Computed values

r2SCAN meta-GGA gives Hf3N4 (trihafnium tetranitride) [I-43m] a magnetic moment of 0.00 μB per atom.